hexagonal Mg₃La₃Pt₂Pd (P6̄2m, #189)
functional: HSEsol
electronic density of states near the Fermi level (within about 0.2 eV): 0.616 states/eV per atom

hexagonal HfSe₂ (P6₃/mmc, #194)
functional: DFT (LDA)
electronic density of states near the Fermi level (within about 0.2 eV): 0.231 states/eV per atom
structural energy difference relative to the Pnma form: 19.34 meV atom⁻¹

monoclinic Ir₃Sn₄ (C2/m, #12)
functional: r2SCAN-L
electronic density of states near the Fermi level (within about 0.2 eV): 0.538 states/eV per atom

TaMoW6 (Cmmm)
functional: DFT-r2SCAN
remark: doubtful
electronic density of states near the Fermi level (within about 0.2 eV): 0.370 states/eV per atom